Within RPBE, the (112) surface of Al2Ga2Mn3 (space group C2/m) (remark: on (112), next to Mn, at a higher saddle than the lowest, with the bond at 1.22 Å) is found to have a RPBE transition-state energy for H2 dissociation of 0.07 eV. Within RPBE, the (110) surface of TiRuAs (space group Ima2) (remark: on (110), next to Ru and Ti, at a higher saddle than the lowest, with the bond at 1.23 Å) is found to have a RPBE transition-state energy for H2 dissociation of 0.08 eV.